First-principles data

Crystal & Symmetry & Functional & Cohesive energy with spin-orbit coupling [eV/atom] & experiment \\
\hline
PtF6 & Pnma & r2SCAN+rVV10 & 2.85 & - \\
HfOSCl$_6$ & P2$_1$/c, monoclinic & r2SCAN+rVV10 & 3.74 & - \\
Rb$_2$RuTa$_3$O$_{12}$ & R$\bar{3}$m, rhombohedral & r2SCAN & 5.95 & - \\
Cu$_2$Pt(NH$_3$)$_2$(CN)$_6$ & P$\bar{3}$m1, trigonal & r2SCAN+rVV10 & 4.80 & - \\
ScTaNbO$_6$ & P4$_2$nm, tetragonal & r2SCAN & 7.07 & - \\
RbLi6TaO6 & #166 & r2SCAN & 4.86 & - \\
LiLu$_2$OsO$_6$ & P2$_1$/c, monoclinic & r2SCAN & 6.17 & - \\
Na$_2$MgHf$_2$S$_6$ & C2/m, monoclinic & r2SCAN & 4.79 & - \\
Ta$_3$NbV$_4$O$_{20}$ & Pm, monoclinic & r2SCAN & 6.53 & - \\
Lu$_5$Os$_2$O$_{12}$ & C2/m, monoclinic & r2SCAN & 6.66 & - \\
Mg2ZnIrO6 & #146 & r2SCAN & 4.63 & - \\
K$_2$WO$_4$ & C2/m, monoclinic & r2SCAN & 5.32 & - \\
orthorhombic Al$_2$W$_3$O$_{12}$ & - & r2SCAN & 6.35 & - \\
K$_3$Ta$_2$BS$_{11}$ & Cc, monoclinic & r2SCAN+rVV10 & 4.46 & - \\
C6H20N6O8Pt & P-1 & r2SCAN+rVV10 & 3.99 & - \\
La5Os2O12 & C2/m & r2SCAN & 6.51 & - \\
rutile HfO$_2$ & - & r2SCAN & 7.66 & HfO2 (phase not stated): cohesive energy 7.815 eV per atom (heats of formation) \\
HfTiS$_4$ & P2/m, monoclinic & r2SCAN+rVV10 & 5.55 & - \\
Rb2Hf6O13 & C2/m & r2SCAN & 7.04 & - \\
YTa$_3$O$_9$ & Pnma, orthorhombic & r2SCAN & 7.31 & - \\
Na8HfP4 & Fd-3m & r2SCAN & 2.83 & - \\
Rb$_3$HfF$_7$ & Cm, monoclinic & r2SCAN & 4.86 & - \\
C6H10Cl4N2Pt & P21/c & r2SCAN+rVV10 & 4.14 & - \\
TaMnCoAl & F$\bar{4}$3m, cubic & r2SCAN & 5.06 & - \\